## HgTe2O5 (Pbcn)
DFT (r2SCAN) results
V/N: 17.5 Å^3/atom

## Hf9Mo4P (P63/mmc), (10-10) surface
DFT (r2SCAN) results
surface formation energy: 2.05 J/m2